Q: What does r²SCAN-D4//ωB97X-D3(BJ) give for the gas-phase dissociation Ga(iPr)2 → Ga(iPr) + iPr (remark: not checked against measurements)?
A: The bond dissociation energy at 0 K is 1.08 eV.

Q: What does B2GP-PLYP-D3(BJ)//ωB97X-D3(BJ) give for the gas-phase dissociation CH2=NH → CH2 + NH (parent molecule: methanimine) (remark: not checked against measurements)?
A: The bond dissociation energy at 0 K is 6.60 eV.